crystal  space group  system  method  remark  formation energy E_f [eV]
L21 HfCo₂Ga  -  neutral Co on the Hf site (Co(Hf)), 32-atom supercell, elemental reference states  r²SCAN+rVV10  -  1.62
In₂GaSb₃  P2₁, no. 4  neutral In vacancy (V(In)) (site 2 of 2), 24-atom supercell, elemental reference states  r2SCAN  doubtful  2.66
PtAu7  Fm-3m  neutral Au interstitial, 32-atom cell, Pt-rich  r2SCAN  -  3.85
IrPd₃Ni₄Si₈  Cm, no. 8  neutral Pd vacancy (V(Pd)) (next to 2 Ni, 2 Pd and 6 Si), 32-atom supercell, elemental reference states  optPBE-vdW  doubtful: it includes the strain energy of another functional's geometry  1.54
Ga₂Al₂NP₃  P1, no. 1  neutral Ga vacancy (V(Ga)) (next to 4 P), 32-atom supercell, elemental reference states  SevenNet-0 (machine-learned potential)  -  1.90
TaW₃SSe₇  Pm, no. 6  neutral interstitial Se (Seᵢ), 24-atom supercell, elemental reference states  HSE06  doubtful: it includes the strain energy of another functional's geometry  3.03
TaNbN₂  P6̄2m, no. 189  neutral Ta vacancy (V(Ta)) (site 2 of 2), 36-atom supercell, elemental reference states  HSE06  doubtful: it includes the strain energy of another functional's geometry  4.41
Ag₂CuAl₄  Imm2, no. 44  neutral Al vacancy (V(Al)) (next to 2 Ag and 10 Al), 35-atom supercell, elemental reference states  r²SCAN+D4  doubtful: it includes the strain energy of another functional's geometry  0.62